compound, symmetry, case, theory, remark, result
cubic RuAl (ruthenium aluminide), Pm-3m, "vacancy-mediated migration of Cr, on Al's site, paired with a vacancy of Al", PBEsol on r²SCAN geometries, in the lowest pair an atom of Ru has filled the Al vacancy and left its own site empty, magnetic moment of Cr in the lowest-energy state 0.36 Bohr magnetons
Ti2N, P42/mnm, Cr on Ti's site, r2SCAN, -, magnetic moment on the Cr atom 2.19 Bohr magnetons; relaxation volume -2.7 Å3; closest Cr-N contact 2.01 Å
hexagonal TaSi2 (tantalum disilicide), P6222, Cr replacing Si, optB86b-vdW on r²SCAN geometries, -, magnetic moment on the Cr atom 2.29 Bohr magnetons
cubic Nb (niobium), Im-3m, substitutional Cr impurity, optB86b-vdW on r²SCAN geometries, -, magnetic moment on the Cr atom 1.07 Bohr magnetons